Simulation summary

Q: What does r²SCAN with a full core hole give for an O atom (neighbours Zn at 2.02 Å (which has 4 O), Zn at 2.06 Å (4 O), Zn at 2.07 Å (4 O), Zn at 2.11 Å (4 O), Zn at 2.16 Å (5 O)) in amorphous In-Zn mixed oxide with a molar In-to-Zn ratio of 1:5 (melt-quench model no. 5, without defects, 1 eV smearing, energy calibration from the experimental ZnO peak position) (remark: such values missed their lab check; a learned potential made the glass)?
A: The oxygen K-edge photoabsorption onset (defined by σ reaching 0.25 Mb) is 532.34 eV, the absorption-weighted mean photon energy ⟨E⟩ at the O K edge from 528 to 548 eV is 538.29 eV, the E<sub>peak</sub> (O K-edge XAS, peak 1 of 2) is 534.8 eV and the position of the 2nd of 2 oxygen K-edge absorption peaks is 544.8 eV.